Simulation summary

We ran ωB97M-V//ωB97X-D3(BJ) on the reactant complex of the gas-phase protolysis TaH3Cp2 + HCOOH → TaH2(HCOO)Cp2 + H2 (singlet) (remark: not checked against measurements) and found that its H_rel (298 K, separated reactants as zero) is -38.3 kJ mol⁻¹.